DFT results

When orthorhombic TaCoNiCu intermetallic in Pmmm is calculated with HSE12, the calculated energy gap is 0.00 eV.